DFT results

crystal  system  theory  remark  initial-state contribution to the O 1s binding energy shift from the average over O atoms in the defect-free film [eV]  initial-state contribution to the O 1s binding energy shift, referenced to the same atom with no defect present [eV]
amorphous In-Ga-Zn oxide (In:Ga:Zn = 1:3:2)  O atom (bonded to 1 In and 2 Ga; 3.84 Å from the defect) at an O vacancy (charge 0; the missing O was bonded to 1 In, 1 Ga and 1 Zn; nearest metals Zn at 1.7 Å, In at 2.0 Å, Ga at 2.6 Å, Zn at 3.2 Å and Ga at 3.6 Å)  DFT-r2SCAN  not checked against measurements; a learned potential made the glass; with the core hole its sign may differ  -0.85  -0.24
low-density non-crystalline InGaZnO4 (mass density 5.24 g/cm³)  O atom (bonded to 1 In and 2 Ga; 3.68 Å from the defect) at an O vacancy (charge +2; the missing O was bonded to 2 Ga and 1 Zn; nearest metals Zn at 2.8 Å, Ga at 3.0 Å, Ga at 3.1 Å, Ga at 3.1 Å and Zn at 3.1 Å)  DFT-r2SCAN  not checked against measurements; a learned potential made the glass; includes a lasting rearrangement of the glass; without the cell's charged background, about 0.2 eV higher per unit of positive charge; with the core hole its sign may differ  0.40  0.16
amorphous In-Ga-Zn oxide (In:Ga:Zn = 2:1:1)  O atom (bonded to 2 In and 1 Zn; 2.77 Å from the defect) at an O vacancy (charge 0; the missing O was bonded to 3 In and 1 Zn; nearest metals Zn at 1.8 Å, In at 1.9 Å, In at 2.1 Å, In at 2.2 Å and In at 3.6 Å)  DFT-r2SCAN  not checked against measurements; a learned potential made the glass; includes a lasting rearrangement of the glass; with the core hole its sign may differ  -0.65  0.07
a-InGaO (In:Ga = 2:1)  O atom (bonded to 1 In and 2 Ga; 3.28 Å from the defect) at an O vacancy (charge 0; the missing O was bonded to 2 In and 1 Ga; nearest metals In at 1.5 Å, In at 1.8 Å, Ga at 1.9 Å, Ga at 3.5 Å and In at 3.6 Å)  DFT-r2SCAN  not checked against measurements; a learned potential made the glass; with the core hole its sign may differ  0.05  -0.02
amorphous In-Ga-Zn-O (In:Ga:Zn = 2:1:2)  O atom (bonded to 1 In, 1 Ga and 1 Zn; 3.34 Å from the defect) at an O vacancy holding two H (charge +2; as one H on metal and a hydroxyl; the missing O was bonded to 2 In, 1 Ga and 1 Zn; nearest metals Zn at 1.9 Å, In at 2.2 Å, Ga at 2.4 Å, In at 2.6 Å and Zn at 3.2 Å)  DFT-r2SCAN  not checked against measurements; a learned potential made the glass; without the cell's charged background, about 0.2 eV higher per unit of positive charge; with the core hole its sign may differ  0.47  0.44
amorphous In-Ga-Zn-O (In:Ga:Zn = 4:1:1)  O atom (bonded to 2 In and 1 Ga; 3.06 Å from the defect) at an O vacancy holding one H (charge -1; as H on metal; the missing O was bonded to 4 In; nearest metals Ga at 1.7 Å, In at 1.7 Å, In at 1.8 Å, In at 3.2 Å and Zn at 3.6 Å)  DFT-r2SCAN  not checked against measurements; a learned potential made the glass; it may ionize in a larger cell; metals trap two of the electrons, and in HSE06 such forms are almost never as stable as charge +1; without the cell's charged background, about 0.2 eV higher per unit of positive charge; with the core hole its sign may differ  -0.26  -0.24
amorphous In-Ga-Zn-O (In:Ga:Zn = 10:1:1)  O atom (bonded to 2 In and 1 Ga; 3.86 Å from the defect) at interstitial H (charge -1; as H on metal; nearest metals In at 1.9 Å, In at 2.2 Å, In at 2.5 Å, In at 3.4 Å and In at 3.6 Å)  DFT-r2SCAN  not checked against measurements; a learned potential made the glass; usually not the lowest form at this charge; includes a lasting rearrangement of the glass; without the cell's charged background, about 0.2 eV higher per unit of positive charge; with the core hole its sign may differ  0.11  -0.06
a-InGaO (In:Ga = 1:5)  O atom (bonded to 3 Ga; 1.87 Å from the defect) at an O vacancy holding one H (charge -1; as H on metal; the missing O was bonded to 3 Ga; nearest metals Ga at 1.6 Å, In at 1.8 Å, Ga at 2.1 Å, Ga at 3.1 Å and Ga at 3.4 Å)  DFT-r2SCAN  not checked against measurements; a learned potential made the glass; metals trap two of the electrons, and in HSE06 such forms are almost never as stable as charge +1; without the cell's charged background, about 0.2 eV higher per unit of positive charge; with the core hole its sign may differ  -0.02  0.20
amorphous In-Ga-Zn-O (In:Ga:Zn = 3:2:1)  O atom (bonded to 3 In and 1 Ga; 2.80 Å from the defect) at an O vacancy holding one H (charge -1; as H on metal; the missing O was bonded to 3 In and 1 Ga; nearest metals Ga at 2.0 Å, In at 2.3 Å, In at 2.3 Å, In at 2.8 Å and Zn at 3.5 Å)  DFT-r2SCAN  not checked against measurements; a learned potential made the glass; it may ionize in a larger cell; metals trap two of the electrons, and in HSE06 such forms are almost never as stable as charge +1; includes a lasting rearrangement of the glass; without the cell's charged background, about 0.2 eV higher per unit of positive charge; with the core hole its sign may differ  0.07  -0.24
amorphous In-Ga-Zn oxide (In:Ga:Zn = 1:2:1)  O atom (bonded to 1 In and 2 Ga; 3.16 Å from the defect) at interstitial H (charge +1; as a hydroxyl; nearest metals Zn at 2.3 Å, Ga at 2.5 Å, In at 2.7 Å, Zn at 2.8 Å and Ga at 3.0 Å)  DFT-r2SCAN  not checked against measurements; a learned potential made the glass; includes a lasting rearrangement of the glass; without the cell's charged background, about 0.2 eV higher per unit of positive charge; with the core hole its sign may differ  0.20  -0.01
a-InGaO (In:Ga = 1:2)  O atom (bonded to 2 In and 1 Ga; to 2 In and 2 Ga without the defect; 3.84 Å from the defect) at an O vacancy holding two H (charge +2; as one H on metal and a hydroxyl; the missing O was bonded to 1 In and 2 Ga; nearest metals Ga at 1.8 Å, In at 2.1 Å, Ga at 2.2 Å, In at 3.3 Å and Ga at 3.6 Å)  DFT-r2SCAN  not checked against measurements; a learned potential made the glass; the structure isn't a minimum in HSE06; without the cell's charged background, about 0.2 eV higher per unit of positive charge; with the core hole its sign may differ  -0.33  -0.31
amorphous In-Ga-Zn oxide (In:Ga:Zn = 4:2:3)  O atom (bonded to 3 In and 1 Ga; 3.74 Å from the defect) at an O vacancy holding one H (charge -1; as H on metal; the missing O was bonded to 2 In and 2 Zn; nearest metals Zn at 1.8 Å, Zn at 1.9 Å, In at 2.1 Å, In at 2.5 Å and Zn at 3.6 Å)  DFT-r2SCAN  not checked against measurements; a learned potential made the glass; it may ionize in a larger cell; metals trap two of the electrons, and in HSE06 such forms are almost never as stable as charge +1; without the cell's charged background, about 0.2 eV higher per unit of positive charge; with the core hole its sign may differ  0.10  -0.09